{"formula": "α-cristobalite SiO2(101) with 4.9 single silanols per nm²", "case": "reaction O-BMe2* + NH3 → O-BMe(NH2)* + CH4 (co-reactant's ligand exchange; following O-H* + BMe3 → O-BMe2* + CH4; the grafted B is bonded to one O of the surface), 1.63 nm² cell", "xc": "r²SCAN+rVV10", "B-N distance at the transition state (a bond that the reaction forms) [Å]": 1.59, "H-O distance at the transition state (a bond that the reaction forms) [Å]": 1.61, "H-C distance at the transition state (a bond that the reaction forms) [Å]": 1.24, "N-H distance at the transition state (a bond that the reaction breaks) [Å]": 1.06, "O-H distance at the transition state (a bond that the reaction breaks) [Å]": 1.45, "B-C distance at the transition state (a bond that the reaction breaks) [Å]": 1.90}